DFT results

crystal, symmetry, system, theory, remark, result
Mg₃CdTe₄, P4̄3m, "point defect Al(Mg), ordered alloy", HSE, "spin-orbit coupling matters here, and is left out; the host's gap may be too narrow; this method missed its lab check", (+/-) level relative to the valence band maximum 2.63 eV; (+/-) level's depth below the conduction band minimum 0.12 eV
CaF₂, Fm3̄m, "point defect Hᵢ, total spin moment of 1 μB in the 0 charge state and 0 μB in the -1 charge state", r²SCAN, one charge is never the lowest (negative U); this method missed its lab check, (0/-) level relative to the valence band maximum 4.67 eV; (0/-) level's depth below the conduction band minimum 3.37 eV
Ga₃AlP₄, P4̄3m, "point defect Rh(Al), ordered alloy", r2SCAN with HSE06 band edges, less sure for a partly filled d or f shell; a charge may not be stable; a lower state may be missing, (2+/+) level relative to the valence band maximum 0.21 eV; (2+/+) level's depth below the conduction band minimum 2.07 eV
monoclinic Ga₂O₃, -, "point defect S(O), O site with 3 Ga ligands, mean bond length 1.91 Å, net spin moment 1 μB when the charge is +1 and 0 μB when it is 0", HISS, one charge is never the lowest (negative U); this method missed its lab check, (+/0) level relative to the valence band maximum 1.61 eV; (+/0) level's depth below the conduction band minimum 3.78 eV